{"formula": "propene adsorbed on bare Cu(111)", "case": "adsorbed as the whole molecule, 1.14 per square nanometre", "xc": "rev-vdW-DF2", "shortest C_ads–Cu_surf bond distance [angstrom]": 2.30}